DFT results

Formula & Space group & Theory & Work function [eV] \\
\hline
InNTh3 (111) surface & No. 221 & r2SCAN & 3.60 \\
SiTe2Y3 (100) surface & No. 12 & r2SCAN+rVV10 & 3.27 \\